First-principles data

WC predicts that a two-dimensional crystal of ordered AlSe₀.₅S₀.₅ has a CBM depth below vacuum of 4.08 eV. DFT (PBEsol) gives a sheet of GeSb2STe3 (-1.5% uniaxial strain in its plane, at right angles to a shortest lattice vector) (remark: doubtful) a conduction-band effective mass of 0.25 m₀. PW91 gives tetragonal B4 Co1 Fe1 Mo4 [P4/m] (-1% (110) biaxial strain) a density of states N(E) averaged over approximately E_F ± 0.2 eV of 0.548 states/eV per atom, a spin polarisation of the electronic states near the Fermi level of -20.50 % and a largest on-site spin moment of 1.799 μ_B. rev-vdW-DF2 predicts that tetragonal O2 Sn1 Zn1 [P4mm] (under 2 GPa pressure) has a cell parameter a of 3.863 Å, a unit-cell parameter c of 4.252 Å, a crystallographic density D_x of 5.656 g cm⁻³, a mean nearest-neighbour (NN) spacing of 2.067 Å, a min. Sn–1NN distance of 2.229 Å and a maximum first-shell bond length around tin of 2.229 Å.